Computed values

Task: estimate the optB88-vdW result for HfSeTe (P3m1).
Answer: average DOS within approximately ±0.2 eV of the Fermi level 0.209 states/eV per atom and average Fermi velocity 4.103 10⁵ m/s